At the r2SCAN+rVV10 level, the reaction MoO2(acac)* + H2 → MoHO2* + Hacac on amorphous Si3N4 with 4.3 NH2 and 4.3 NH per nm², carrying the product of N-H* + MoO2(acac)2 → N-MoO2(acac)* + Hacac (2.33 nm² periodic slab model) (remark: not checked against measurements; its edge-sharing tetrahedra may be unusually reactive; one patch of a glass that a learned potential made; the precursor's own reaction is doubtful; the reference surface relaxed to a lower form; the slab has a lower form) shows an ETS − EIS, with the adsorbed state as initial state (IS) of 1.37 eV, a transition-state level, with the zero of energy at the separated reactants of 1.31 eV, a reaction energy from the separated reactants to the adsorbed products of 1.00 eV, a net reaction energy with reactants and products at infinite separation of 1.42 eV and a desorption energy of the gaseous by-product of 0.43 eV.
At the transition-state theory on rev-vdW-DF2//r2SCAN+rVV10 level, the reaction TiBr4 → TiBr3* + Br* at a full inhibitor layer of (dimethylamino)trimethylsilane (bound by SiMe3(NMe2) → SiC5H14N* + ½ H2; 1.9 per nm²), less one molecule per cell, on bare ruthenium(0001) (supercell area 1.57 nm², p_gas = 10 Pa) (remark: not checked against measurements; an unconfirmed saddle; the inhibitors move aside, over an unknown barrier; with estimated vibrations) shows a log10(k/s⁻¹) from the adsorbed state at 400 °C of 9.1.
According to optB88-vdW//r2SCAN+rVV10, bis(ethylcyclopentadienyl)ruthenium adsorbed on a full inhibitor layer of butanoic acid (bound by nPrCOOH → C4H7O2* + ½ H2; 6.1 per nm²) on bare copper(111) (1.48 nm² periodic slab model) (remark: not checked against measurements) has a molecular E_ads, negative for exothermic adsorption of -0.67 eV.
According to transition-state theory on rev-vdW-DF2//r2SCAN+rVV10, MoOF4 adsorbed on a full inhibitor layer of aniline (bound by aniline → C6H6N* + ½ H2; 2.7 per nm²) on bare tungsten(110) (supercell area 1.48 nm², p_gas = 10 Pa) (remark: not checked against measurements; the inhibitors move aside, over an unknown barrier; with estimated vibrations) has a lg θeq for molecular adsorption at 400 °C, with no reactions considered of 0.0.
At the optB88-vdW//r2SCAN+rVV10 level, the reaction [C6H6N]* + HfCl4 → Cl* + [C6H6N]HfCl3 at a full inhibitor layer of aniline (bound by aniline → C6H6N* + ½ H2; 3.0 per nm²) on bare rhodium(111) (0.99 nm² periodic slab model) (remark: not checked against measurements; its electronic state is in doubt; r2SCAN+rVV10's magnetism here may be an artefact) shows a reaction energy from the separated reactants to the adsorbed products of -1.56 eV.
According to HSE06-D3(BJ)//r2SCAN+rVV10, bis(ethylcyclopentadienyl)ruthenium adsorbed on a full inhibitor layer of butanethiol (bound by BuSH + OH* → C4H9S* + H2O; 4.1 per nm²), less one molecule per cell, on a-MoO3 surface (4.1 OH nm⁻²) representing the native oxide of molybdenum (1.46 nm² periodic slab model) (remark: not checked against measurements; one patch of a glass that a learned potential made) has a molecular E_ads, negative for exothermic adsorption of -0.83 eV.
At the optB88-vdW//r2SCAN+rVV10 level, the reaction MoCl5 → MoCl4* + Cl* on bare β-Mo2N(001) (1.44 nm² periodic slab model) (remark: not checked against measurements; its electronic state is in doubt; r2SCAN+rVV10's magnetism here may be an artefact; the slab has a lower form) shows a reaction energy from the separated reactants to the adsorbed products, with the surface annealed of -6.89 eV.
At the rev-vdW-DF2//r2SCAN+rVV10 level, H2O adsorbed on a full inhibitor layer of butyltrihydroxysilane (bound by Si(nBu)(OH)3 + OH* → SiC4H11O3* + H2O; 4.2 per nm²) on amorphous HfO2 with 6.7 OH per 100 Å² of surface (1.19 nm² periodic slab model) (remark: r2SCAN+rVV10 missed its lab check on layers' densities and losses; one patch of a glass that a learned potential made; the reference surface relaxed to a lower form) shows a molecular E_ads, negative for exothermic adsorption of -0.80 eV.
At the r2SCAN+rVV10 level, the reaction O-H* + Ru(acac)2(CO)2 → O-Ru(acac)(CO)2* + Hacac (Ru(acac)2(CO)2 = bis(acetylacetonato)dicarbonylruthenium) at a full inhibitor layer of (dimethylamino)trimethylsilane (bound by SiMe3(NMe2) + H* → SiC3H9* + C2H7N; 2.8 per nm²), less one molecule per cell, on amorphous SiO2 with 4.1 OH per 100 Å² of surface (1.45 nm² periodic slab model) (remark: not checked against measurements; one patch of a glass that a learned potential made; the slab has a lower form; the top may be a constrained point on the way into the layer) shows a transition-state level, with the zero of energy at the separated reactants of 0.25 eV and a change in transition-state energy on inhibition, inhibited minus uninhibited, most favourable site on each surface of 0.46 eV.
At the r2SCAN+rVV10 level, the reaction C5H13O2Si* + H2 → C5H14O2Si + H* at a full inhibitor layer of trimethoxy(propyl)silane (bound by Si(nPr)(OMe)3 → SiC5H13O2* + CH2O* + ½ H2; 2.0 per nm²) on bare molybdenum(110) (1.54 nm² periodic slab model) (remark: this method missed its lab check on layers' densities and losses; a lower path may exist; an unconfirmed saddle; the saddle may be that of another motion) shows an ETS − EIS, with the adsorbed state as initial state (IS) of 0.99 eV and a transition-state level, with the zero of energy at the separated reactants of 0.94 eV.
According to r2SCAN+rVV10, the reaction SiMe2(C2H4CF3)(NMe2) → C7H15F3NSi* + H* (by C-H scission, on the surface's metal atoms; SiMe2(C2H4CF3)(NMe2) = (dimethylamino)dimethyl(3,3,3-trifluoropropyl)silane) on bare TiN(100) (1.16 nm² cell) (remark: not checked against measurements) has a reaction energy from the separated reactants to the adsorbed products of -1.26 eV.
According to transition-state theory on r2SCAN+rVV10, the reaction Ru(tmm)(CO)3 → Ru(tmm)(CO)2* + CO* (Ru(tmm)(CO)3 = tricarbonyl(trimethylenemethane)ruthenium) at a full inhibitor layer of 3-hexyne (bound by hexyne → C6H9* + ½ H2; 3.0 per nm²) on bare platinum(111) (supercell area 1.67 nm², p_gas = 10 Pa) (remark: not checked against measurements; a higher saddle may lie on the way; a surface atom is drawn up, over an unknown barrier; an unconfirmed saddle; the inhibitors move aside, over an unknown barrier; the product can fall back, so it assumes a further step that takes 1 s; with estimated vibrations) has a log10 of the net turnover frequency in s⁻¹ at 150 °C, neglecting competing reactions of -27.3, a log10 of the net turnover frequency in s⁻¹ at 250 °C, neglecting competing reactions of -24.2 and a log10 of the net turnover frequency in s⁻¹ at 350 °C, neglecting competing reactions of -22.4.